{"compound": "Bi2GeS4", "space_group": "R-3m", "system": "(0001) surface", "method": "r2SCAN+rVV10", "electron affinity χ from a semilocal functional [eV]": 5.13, "ionisation energy I at the semilocal level [eV]": 5.92}